DFT results

Compound & Symmetry & Case & Theory & Remark & Result \\
\hline
AlMoTa2N2 & P2_1/m & W-for-Ta substitution (WTa) (site 1 of 2), 1 in 8 & rMS-RPBEl & doubtful: it includes the strain energy of another functional's geometry & substitutional energy 2.03 eV \\
AgLa3Mg2 & C2/m & - & DFT (r2SCAN) & - & lattice parameter a 5.568 Å; lattice parameter b 16.67 Å; cell length c 3.896 Å \\
Al5Ga2P5As2 & Cm & Cd-for-Ga substitution (CdGa) (next to 3 As and 1 P), 16.7% Cd & N12 & - & calculated width of the largest electronic gap close to EF 1.259 eV; calculated E_LUMO − E_HOMO 0.000 eV \\
ZnPt5Sc2 & - & slab cut parallel to the (100) plane, about 8 Å thick (on the ordered crystal's own axes) & optB86b-vdW & - & electron work function 4.19 eV \\
MgMnBi2S4Br2 & C2/m & - & BEEF-vdW & not the ground state & maximum atom-resolved spin moment 4.357 Bohr magnetons \\
Sn4AuAg9 & P1 & middle pair & hybrid DFT (HSE06) & - & average DOS within approximately ±0.4 eV of the Fermi level 0.263 states/eV per atom \\
Sr3GeN3 & R-3 & Sn-for-Ge substitution (SnGe), 1 in 6 & r2SCAN+D3(BJ) & - & substitutional energy 0.83 eV \\
Ag3Pd & Pmmn & (100) slab, 9.3 Å film & hybrid DFT (HSE06) & doubtful: it includes the strain energy of another functional's geometry & surface energy 0.89 J/m^2 \\
MnTiO4 & I-4m2 & (100) slab, 5.6 Å film & PBEsol+SOC & - & maximum atom-resolved spin moment 2.667 Bohr magnetons; max. abs. orbital moment on a single atom 0.024 Bohr magnetons \\
K2Li2ZrTe4 & C222 & Sc substituting for Zr, 1 in 4 & HISS & doubtful & cell spin magnetic moment 1 Bohr magnetons \\
ordered GaP0.25As0.25Sb0.5 & R3m & - & DFT (r2SCAN) & - & lattice parameter a 4.138 Å; cell length c 40.64 Å \\
FeTaSi & Pnma & (100) slab, 9.2 Å film & r2SCAN+rVV10 & - & magnetic moment per atom 0.63 μB/atom \\
Al7Ag3 & C2/m & (110) slab, 11.5 Å film & EAM (force field) & - & surface energy 1.11 J/m^2 \\
SrPb2I2Br4 & Pm & - & r2SCAN+rVV10 & - & conduction-band effective mass 0.48 m0 \\
AlGaCu & P4/nmm & - & PET-OMat-S (machine-learned potential) & - & VRH shear modulus G 31.70 GPa; modulus of elasticity (Hill average) 84.56 GPa; C11 131.8 GPa; C12 55.80 GPa; C13 67.47 GPa; C33 117.6 GPa \\
Nb5TaAs2P4 & P1 & neutral As on the Nb site (AsNb) (site 3 of 5), 48-atom cell & MS0 & - & calculated E_LUMO − E_HOMO 0.000 eV \\